Simulation summary

Task: estimate the r²SCAN+rVV10 result for interstitial Zn in rock-salt PbSe in Fm-3m.
Answer: Bader charge of the Zn atom (defect charge +2) 0.71 e

Task: estimate the r2SCAN result for Zn on Al's site in MgAl2O4 spinel in Fd-3m.
Answer: Bader charge of the Zn atom (defect charge -1) 1.34 e

Task: estimate the r2SCAN result for Zn replacing Si in Si2CN4 (silicon carbodiimide nitride) in Aea2, orthorhombic.
Answer: Bader charge of the Zn atom (defect charge -2) 1.23 e